| Compound | Space group | Case | Theory | Remark | Result |
|---|---|---|---|---|---|
| CdZnSe2 | P-4m2 | - | a fit to the RPA's screening (on r²SCAN's bands) | - | inverse range of the screening 1.24 Å⁻¹ |
| Mg-doped GaP (2×10¹³ cm⁻³) under +0.6% strain | - | - | effective-mass theory with HSE06 parameters and dopant level, in ionisation statistics | - | freeze-out temperature 53.0 K |
| ATS-type SiO2 at 360 K and 8 bar | - | Cl2 alone | PBE-D4 | - | heat of adsorption 31.8 kJ/mol; barrier through the crystal 2.41 RT; log10 of the Henry constant in mmol/(g bar) 1.09 |
| Sb impurity in Cu at 360 °C and −0.8 GPa | - | - | GGA-PBEsol | positive pressure is hydrostatic tension | exchange barrier 0.457 eV; solute's relaxation volume 10.9 Å³; attempt frequency 3.22 THz |